r²SCAN gives Mo (space group Im-3m) a lattice constant a of 3.153 Å, a density of 10.16 g/cm³, a mean distance to the nearest neighbour of 2.731 Å, a shortest distance from Mo to its first shell of neighbours of 2.731 Å and a longest distance from Mo to its first shell of neighbours of 2.731 Å. Experiment gives Mo (Im-3m) a = 3.141 Å (polycrystal, arc melted) and a density of 10.22 g/cm³ (bcc, 293 K).
GGA-PBEsol gives NaZnVO4 (space group Cmcm) a volume of 12 Å³ per atom.
GGA-PBE gives rutile WO2 (space group P42/mnm, #136) (+3% (001) biaxial strain) a density of states within about 0.2 eV of the Fermi level of 0.231 states/eV per atom.
SevenNet-l3i5 (machine-learned potential) predicts that hexagonal tantalum lead selenide (TaPbSe2) (space group P-6m2, #187) (remark: without LO-TO splitting) has a highest zone-center phonon of 254 cm⁻¹.
PET-OMAD-S (machine-learned potential) gives Hf3TiCN3 (space group P4mm) a volume of 11 Å³ per atom.
GGA-PBEsol gives CuPt-ordered GaP0.5As0.5 a volume of 22 Å³ per atom.
GGA-PBEsol predicts that tetragonal intermetallic TiGaAl (space group I41md, #109) (+3% [001] uniaxial strain) has a mean transverse strain of -0.588 %.
GFN1-xTB (tight binding) predicts that trigonal ordered Sn0.2Si0.8C (space group P3m1, #156) ((11-20) biaxial strain, ε∥ = +1.5%, ε⊥ = 0) has a lowest optical phonon at the zone centre (negative if imaginary) of 90.01 cm⁻¹.
GGA-PBEsol predicts that a sheet of cadmium cobalt bromide (CdCoBr4) (+2% in-plane biaxial strain) has a magnetic moment of 0.5 μB per atom.
PET-MAD-S 1.6 (machine-learned potential) predicts that orthorhombic tantalum titanium silicide (TaTi3Si4) (space group Pmmm, #47) ((001) biaxial strain, ε∥ = +4.5%, ε⊥ = 0) has an energy relative to the unstrained cell of 49.67 meV/atom and a mean in-plane stress, positive in tension of 10.95 GPa.
GGA-PBEsol predicts that Cd2Zn2S3Se (space group R3m) (+1.5% uniaxial strain along [0001]) has a hole mass (harmonic mean over directions) of 0.275 m_e, an energy relative to the unstrained cell of 1.392 meV/atom and a uniaxial stress, positive in tension of 1.420 GPa.
MACE-MPA-0 (machine-learned potential) predicts that trigonal cobalt nickel silicide (Co2NiSi6) (space group P-3m1, #164) (+1.2% (11-20) biaxial strain) has an energy relative to the unstrained cell of 3.585 meV/atom and a mean in-plane stress, positive in tension of 3.539 GPa.